First-principles data

formula & space group & theory & formation energy per atom [eV/atom] \\
\hline
hexagonal LaPt$_{2}$In & P6$_{3}$/mmc, no. 194 & r²SCAN & -1.02 \\